Calculated properties

| Compound | Space group | Case | Functional | Remark | Eb ((F_O-Sr_Hf)^2+ from F_O^+ + Sr_Hf^+, energy cost of separating the pair) [eV] |
|---|---|---|---|---|---|
| o-hafnia | Pca21 | F dopant on an O site adjacent to a Sr dopant on a Hf site | DFT-r2SCAN | the host may rearrange around F_O–Sr_Hf(+2); the host may rearrange around Sr_Hf(+1) | 0.33 |